First-principles data

ordered Cd0.5Hg0.5S0.75Se0.25 (space group Cm, #8) was studied in SevenNet-l3i5 (machine-learned potential), where its mean atomic volume equals 27.6 Å³/atom.
Within optB88-vdW, delafossite CuScO2 (space group R-3m) (at 6 GPa) is found to have an average DOS within approximately ±0.2 eV of the Fermi level of 1.085 states/eV per atom and a Fermi-surface average of vF of 1.680 10⁵ m/s.
Within PBE+D3(BJ), ReSSe (space group P-6m2, #187) is found to have a mean atomic volume of 17.9 Å³/atom.
ReNb3S4Se4 (space group P3m1, #156) (-2% (0001) biaxial strain) was studied in r2SCAN+D3(BJ), where its calculated bandgap equals 0.00 eV.
Within PBE, Pt4MoNbSi6 (space group Pm, #6) (-1.5% uniaxial deformation along [010], cell otherwise fixed) is found to have a calculated bandgap of 0.00 eV.
Within PBE, AuLi7O4 (space group R-3m) is found to have an orientationally averaged effective hole mass (harmonic average) of 2.232 mₑ.
Na3GdBr6 (space group R3) (+0.75% uniaxial strain along [0001]) was studied in PET-OMat-S (machine-learned potential), where its mean atomic volume equals 32.6 Å³/atom.
Within r2SCAN+rVV10, Zr2Si3C3Sn2 (space group P3m1) (at 4 GPa) is found to have an average DOS within approximately ±0.2 eV of the Fermi level of 0.484 states/eV per atom.